compound; space group; functional; remark; CBM effective mass [m₀]
ScBi3S6; P21/m; HSEsol+SOC; -; 0.53
Cd₃Mg₂STe₄; Imm2, no. 44; DFT-PBEsol; doubtful: it relaxed to a cell whose proportions differ from the given one's by over 8%; 0.12